We ran SevenNet-l3i5 (machine-learned potential) on Ba2CaTe3 (P-3m1) and found that its atomic volume is 40 Å3/atom.